Calculated properties

We ran rev-vdW-DF2 on RuCp(CO) adsorbed on Ru(10-11) (remark: this method missed its lab check) and found that its formation energy (reference phases: Ru(s), CH$_4$(g), H$_2$O(g), H$_2$(g)) is 4.88 eV. We ran HSE on O interstitial in amorphous In-Ga-O (In:Ga = 2:1) (local structure when q = 0: peroxide unit, O–Ga/O–In = 1.90/2.28 Å for one O and 1.89/2.48 Å for the other, E$_C$ − E$_F$ = 0, energy referred to ½O$_2$) (remark: a learned potential made the glass; not checked against measurements, and a related check on crystals missed; one site in one model) and found that its energy of formation for charge state 0 is 0.82 eV and its energy of formation for charge state -2 is -0.49 eV. We ran rev-vdW-DF2 on NiF* on Si-terminated NiSi$_2$(111) (remark: this method missed its lab check) and found that its formation energy with Ni(s), HF(g) and H$_2$(g) as reference states is -0.20 eV. When the Mo(cyclo[CCHCHCHCHCH])(C$_6$H$_6$) surface species on (111)-oriented molybdenum is calculated with rev-vdW-DF2 (remark: this method missed its lab check), the formation energy with Mo(s), CH$_4$(g) and H$_2$(g) as reference states is 9.43 eV. We ran HISS on interstitial O near the interface of Si4O5N2 on Si(001) (5.0 Å into the amorphous Si4O5N2 from interface 2, bonded to 1 N + 1 Si at charge 0, bonded to 2 Si at charge -2, Fermi level at the VBM of Si, against O2 molecules) (remark: one site in one model; not checked against measurements) and found that its formation energy for a defect charge of 0 is -0.15 eV. We ran HSE on interstitial O near the interface of a-SiO$_2$ on a-InGaZnO$_4$ (interface model 2) (1.1 Å into the amorphous InGaZnO4 from interface 2, bonded to 2 In + 1 Zn at charge +2, bonded to 2 In + 1 Zn at charge -2, Fermi level at the VBM of amorphous InGaZnO4, against O2 molecules) (remark: one site in one model; the defect moves or rebonds away from this site; not checked against measurements) and found that its formation energy for a defect charge of +2 is -1.11 eV, its formation energy for a defect charge of +1 is -0.68 eV and its formation energy for a defect charge of 0 is 0.51 eV. We ran RPBE//rev-vdW-DF2 on incoming H atom adsorbed on Ir(111) with 3.9 NH per nm² already on the surface (1.03 nm² of surface per periodic cell) (remark: the same calculation in rev-vdW-DF2 missed its lab check on clean surfaces; the layer has a lower arrangement that the search missed; the search may have missed a lower arrangement of the layer) and found that its reaction energy of formation from gaseous H$_2$ is -0.28 eV and its weakening of adsorption relative to the clean surface (positive if weaker) is 0.10 eV. When Ti(CH$_3$)$_2$ on N/Ti-terminated TiN(100) is calculated with optB88-vdW//rev-vdW-DF2 (remark: the same calculation in rev-vdW-DF2 missed its lab check), the formation energy with Ti(s), CH$_4$(g) and H$_2$(g) as reference states is 0.90 eV. We ran HSE on interstitial molecular N$_2$ in low-density amorphous InGaZnO$_4$ (ρ = 5.24 g/cm³) (void-adjacent site where it sits as molecular N$_2$ in charge state 0, one N bonded to Zn at 2.26 Å and the other to no metal, E$_F$ at the CBM, relative to N$_2$ gas) (remark: a learned potential made the glass; not checked against measurements; without dispersion; one site in one model) and found that its energy of formation for charge state 0 is 0.21 eV. When O interstitial in amorphous Ga-Zn-O (Ga:Zn = 1:1) (site with a peroxide configuration at q = 0, one O bonded to two Zn (1.96, 1.98 Å), the other to Ga (1.91 Å) and Zn (2.17 Å), E$_F$ at the CBM, referenced to ½O$_2$) is calculated with DD-PBE0 (remark: a learned potential made the glass; not checked against measurements, and a related check on crystals missed; a single hole may be bound too weakly; one site in one model), the energy of formation for charge state -1 is -0.59 eV. We ran r2SCAN+rVV10//rev-vdW-DF2 on the Co(CO)$_3$ adsorbate on the silicon-terminated (111) face of CoSi$_2$ already covered by 16.1 additional silicon atoms per square nanometer (1.12 nm² of surface per periodic cell) (remark: the same calculation in rev-vdW-DF2 missed its lab check on clean surfaces) and found that its formation energy (reference phases: Co(s), CH$_4$(g), H$_2$O(g), H$_2$(g)) is 5.90 eV. When surface-bound SiH$_2$CH$_3$ on (210)-oriented TiSi (silicon termination, axial lengths b < c < a) is calculated with optB88-vdW//rev-vdW-DF2 (remark: the same calculation in rev-vdW-DF2 missed its lab check), the ΔE$_{form}$ with CH$_4$, SiH$_4$ and H$_2$ gases as the energy reference is -0.73 eV.